First-principles data

[r²SCAN] InGaZnO₄ with an amorphous structure, O atom (bonded to 1 In, 1 Ga and 2 Zn; 2.98 Å from the defect) at interstitial H (charge +1; as a hydroxyl; nearest metals Ga at 2.4 Å, Zn at 2.5 Å, Zn at 2.7 Å, Zn at 2.8 Å and Ga at 2.9 Å) (remark: such values missed their lab check; a learned potential made the glass; includes a lasting rearrangement of the glass): oxygen-17 quadrupolar coupling C_Q = -2.79 MHz, asymmetry parameter η of the electric field gradient tensor = 0.62